Simulation summary

According to r2SCAN+rVV10, a W atom (in F5W; bonded to 5 F, and to O of the surface) of the adsorbed product of the step O-H* + WF6 → O-WF5* + HF on surface-hydroxylated bixbyite-structured In2O3(111) bearing 3.4 bridge-bonded OH per nm² (adsorption density 0.56 nm⁻²) (remark: the product may have lower forms) has a smallest bond length d(W–F) of 1.84 Å, a distance from W to its farthest bonded F neighbor of 1.93 Å, a W–O(surf) bond length of 1.75 Å and a height along the surface normal, measured from the adsorbate-free slab's topmost heavy atom of 1.8 Å.